First-principles data

- MnIn2Zr2Se6 (space group C2/m): r2SCAN+rVV10 nearest neighbours (Mn–Se) 2.70 Å, nearest neighbours (Zr–Se) 2.70 Å, nearest neighbours (In–Se) 3.12 Å